Calculated properties

## vacuum-separated ZrO₂ (111) slab containing 8 cation planes and constructed from the non-centrosymmetric orthorhombic structure (space group Pca2_1), polar axis [001], adsorbed species: OH⁻ (positive face) and H⁺ (negative face), 1 each per 46 Å²
r2SCAN+rVV10 results
remark: not checked against measurements
effective coordination number in cation layer 1 (counted from the polarization's positive face): 6.0
effective coordination number in cation layer 2 (counted from the polarization's positive face): 6.7
effective coordination number in cation layer 3 (counted from the polarization's positive face): 6.8
effective coordination number in cation layer 4 (counted from the polarization's positive face): 6.8
effective coordination number in cation layer 5 (counted from the polarization's positive face): 6.8
effective coordination number in cation layer 6 (counted from the polarization's positive face): 6.8

## vacuum-separated HfO₂ (010) slab containing 6 cation planes and constructed from the non-centrosymmetric orthorhombic structure (space group Pca2_1), clean slab at -3% equibiaxial strain, polar axis along [001]
r2SCAN+rVV10 results
remark: not checked against measurements
effective coordination number in cation layer 1 (counted from the surface, mean of both faces): 5.0
effective coordination number in cation layer 2 (counted from the surface, mean of both faces): 6.0
effective coordination number in cation layer 3 (counted from the surface, mean of both faces): 6.9

## a free-standing (010) film of 6 cation layers cut from polar orthorhombic (Pca21) Hf0.5Zr0.5O2, polar axis c, Hf and Zr in alternate planes, with 1 HF taken up on each face per 27 Å² cell
r2SCAN+rVV10 results
remark: not checked against measurements
effective coordination number in cation layer 1 (counted from the surface, mean of both faces): 5.8
effective coordination number in cation layer 2 (counted from the surface, mean of both faces): 6.8
effective coordination number in cation layer 3 (counted from the surface, mean of both faces): 6.8